According to r2SCAN on r2SCAN+rVV10 geometries, a C atom (in C2H6N; bonded to 3 H and N; one of 2 alike) of the adsorbed product of the step SiMe3* → SiMe2* + Me* (earlier: SiMe3(NMe2) dissociates at its bond to NMe2) on bare W(110) (coverage 0.88 per nm²) (remark: the product may have lower forms) has a Bader charge of C (ground state) of 0.32 e, a Bader charge of C (with the core hole, counting its charge) of -0.77 e and an adsorbate's gain of Bader electrons with the core hole (which overstates the charge transfer) of 0.55.

At the DFT (r2SCAN) level, C_i at the I2 fault lying in the (0001) plane in hexagonal Os in P63/mmc shows a Bader charge of C (on the lowest site in the fault) of -1.04 e, a distance from C to its nearest atom (on the lowest site in the fault) of 2.054 Å, a Bader charge of C (far from the fault) of -1.07 e, a distance from C to its nearest atom (far from the fault) of 2.025 Å and a relaxation volume (far from the fault) of 7.6 Å³.

According to r2SCAN on r2SCAN+rVV10 geometries, a C atom (in C12H11Mo; bonded to H, 2 C and Mo, and to Mo of the surface; C-C 1.43 to 1.47 Å, C-Mo 2.47 Å, C-surface Mo 2.70 Å) of reacted Mo(C6H6)2 (split into C12H11Mo (on Mo) and H (on Mo)) on bare Mo(110) (coverage 0.89 per nm²) (remark: other products may be lower) has a Bader charge of C (ground state) of -0.26 e, a Bader charge of C (with the core hole, counting its charge) of -1.25 e and an adsorbate's gain of Bader electrons with the core hole (which overstates the charge transfer) of 0.87.

According to r2SCAN on r2SCAN+rVV10 geometries, a C atom (bonded to 2 H, C and S) of intact adsorbed HexSH on pristine Ru(0001) (coverage 0.99 per nm²) (remark: at best metastable, as a reacted form is lower) has a Bader charge of C (ground state) of -0.13 e, a Bader charge of C (with the core hole, counting its charge) of -1.07 e and an adsorbate's gain of Bader electrons with the core hole (which overstates the charge transfer) of 0.70.

According to r2SCAN on r2SCAN+rVV10 geometries, a C atom (bonded to 3 H and N; one of 8 alike) of intact adsorbed Ti(NMe2)4 on bare MgO(100) (coverage 0.71 per nm²) has a Bader charge of C (ground state) of 0.48 e, a Bader charge of C (with the core hole, counting its charge) of -0.74 e, an adsorbate's gain of Bader electrons with the core hole (which overstates the charge transfer) of 0.15 and a range of the initial-state C 1s shifts over the like atoms (highest less lowest) of 0.28 eV.

At the r2SCAN on r2SCAN+rVV10 geometries level, a C atom (bonded to 3 C and Zr; one of 2 alike) of gaseous methoxo(methyl)bis(methylcyclopentadienyl)zirconium (Zr(MeCp)2Me(OMe)) (isolated molecule) shows a Bader charge of C (ground state) of -0.13 e and a Bader charge of C (with the core hole, counting its charge) of -1.25 e.

At the r2SCAN on r2SCAN+rVV10 geometries level, a C atom (bonded to 2 O and C, and to Si of the surface) of intact adsorbed CF3COOH on TiSi2(001) (Strukturbericht C54, clean surface) (coverage 0.64 per nm²) (remark: the thin slab distorts; the surface is metastable, as it has a lower form) shows a Bader charge of C (ground state) of 0.51 e, a Bader charge of C (with the core hole, counting its charge) of -0.17 e and an adsorbate's gain of Bader electrons with the core hole (which overstates the charge transfer) of 0.47.

According to r2SCAN on r2SCAN+rVV10 geometries, a C atom (bonded to F, and to 3 Cu of the surface) of intact adsorbed CF on pristine Cu(111) (coverage 1.14 per nm²) has a Bader charge of C (ground state) of 0.18 e, a Bader charge of C (with the core hole, counting its charge) of -0.38 e and an adsorbate's gain of Bader electrons with the core hole (which overstates the charge transfer) of 1.30.